Within rev-vdW-DF2, W2MoSe6 (P-6m2) (+0.75% biaxial strain in the (0001) plane) is found to have an electron effective mass of 0.60 electron masses.

Experimentally, GeTe (NaCl type, Fm-3m) at ambient pressure has a density of 5.97 g/cm³ (solid at the melting point). Experimentally, GeTe (rock salt, Fm-3m) at ambient pressure has a = 5.996 Å. beta-GeTe (at 4 GPa) was studied in r2SCAN meta-GGA, where its lattice constant a equals 5.846 Å, its density equals 6.655 g/cm³, its mean distance to the nearest neighbour equals 2.923 Å, its shortest distance from Ge to its first shell of neighbours equals 2.923 Å, its longest distance from Ge to its first shell of neighbours equals 2.923 Å and its change in volume equals -6.301 %.

Cd4SSeTe2 (#115) was studied in DFT (PBEsol), where its volume equals 30.2 Å³ per atom.

Cr7Sn (#139) was studied in r2SCAN meta-GGA (remark: doubtful), where its formation energy equals 0.09 eV per atom.